First-principles data

compound & symmetry & functional & result \\
\hline
H$_2$SiO & #148 & r2SCAN+D4 & density 1.34 g/cm³; energy above competing phases 87 meV/atom \\
Pb$_5$Bi$_2$O$_8$ & #139 & HSE06 & theoretical band gap 1.60 eV \\
Al$_2$WO$_6$ & #162 & r2SCAN & volume 9.3 Å³ per atom \\
orthorhombic Tl₂AgCuTe₂ & Pmn2₁ & r2SCAN & formation energy -0.21 eV per atom \\
YCuO$_3$ & #167 & r2SCAN linear response, mean field & mean-field Néel temperature by linear response 969 K \\
KAlTiO$_4$ & #147 & r2SCAN & net magnetic moment 0.00 μB per atom \\
KRh2P2 & I4/mmm & the RPA on formation and cohesion (on PBEsol's orbitals) & formation energy by the RPA -0.69 eV per atom; cohesive energy by the RPA 4.37 eV per atom \\
perovskite YTiO$_3$ & - & r2SCAN fit to orders, mean field & mean-field Curie temperature by the fit to orders 187 K \\